1. trigonal NbMoSe₃Te [P3m1], As at the Se position (As_Se) (site 1 of 3), 1 out of 12: optB88-vdW (remark: doubtful: the cells may differ in a second way, such as a distortion that only some of them made, so their differences needn't come from the stated change) density of states within about 0.4 eV of the Fermi level 0.601 states/eV per atom
2. MgTiO3, neutral O vacancy in a sheet, 30-atom cell: r2SCAN (remark: doubtful) ionization energy 3.21 eV
3. monoclinic GaScAl₂N₄ [Pm]: PBE mean distance from Al to its 4 nearest neighbours 1.925 Å, mean distance from Sc to its 4 nearest neighbours 2.073 Å
4. trigonal CdHg₂Zn₃Se₃Te₃ [P31m]: PET-OMAD-S+D3(BJ) (machine-learned potential) highest zone-centre vibration of the computed cell 202.9 cm⁻¹, energy of mixing from HgZnSeTe and CdZnSeTe in the P3m1 structure 0.186 meV/atom
5. δ′-Ti₂N, (001) face, 6.6 Å slab: PBE (remark: doubtful: it includes the strain energy of another functional's geometry) surface energy 1.84 J/m2
6. shandite Ni₃Pb₂S₂, neutral vacant Pb site (Va_Pb) (6-fold site), relative to the pure elements, supercell of 28 atoms: PET-OMat-S (machine-learned potential) defect formation energy 1.22 eV
7. orthorhombic W₂MoS₃O₆ [Cmmm]: PBE volume 18.6 Å³/atom
8. 1T-TaSe₂ [P3̄m1], with -3% equibiaxial strain applied parallel to (0001): PBE+D3(BJ) density of states within about 0.4 eV of the Fermi level 0.439 states/eV per atom
9. tetragonal Ti₂SnN₃Br [P4/mmm], neutral vacant N site (Va_N) (6-fold site), supercell of 28 atoms: PBEsol density of states within about 0.4 eV of the Fermi level 0.464 states/eV per atom
10. GaAlAsSb [R3m], (11-20) surface, 12.6 Å film: rSCAN ionization energy 5.09 eV
11. orthorhombic CrOBr [Pmmn], neutral vacant Br site (Va_Br), supercell of 24 atoms: rev-vdW-DF2 net spin moment of the cell 25 μB, largest spin moment on one atom 3.144 μB
12. trigonal SrZn₂Sb₂ [P3̄m1], (112̄0) face, 9.0 Å slab: PBEsol electron affinity 3.07 eV